Calculated properties

Mg2CuGaSe4 (space group Aem2) | HSE06 | D_calc 4.236 g/cm³ | average nearest-neighbor distance 2.449 Å | lattice constant a 8.201 Å | lattice parameter b 8.129 Å | unit-cell edge length c 11.71 Å
NaNbO3 (space group P4mm) | HSE06 | D_calc 4.411 g/cm³ | average nearest-neighbor distance 2.020 Å | lattice constant a 3.900 Å | unit-cell edge length c 4.055 Å | average distance from the Na site to its 12 nearest neighbors 2.813 Å; vs experimental value: NaNbO3 (orthorhombic, Pbcm): density = 4.55 g/cm³